First-principles data

With HSE, we obtain for a 2D sheet of As1 Bi3 Ge3 Sb2 Se12 (remark: doubtful: it includes the strain energy of another functional's geometry) an alloy formation energy referenced to the corresponding GeBiSbSe4 and GeBiAsSe4 sheets of -6.181 meV/atom.
With r²SCAN, we obtain for a 2D sheet of As2 Bi3 Ge3 Sb1 Se12 (remark: doubtful: the cell and its end members may not have kept one structure) an alloy formation energy referenced to the corresponding GeBiSbSe4 and GeBiAsSe4 sheets of -7.062 meV/atom.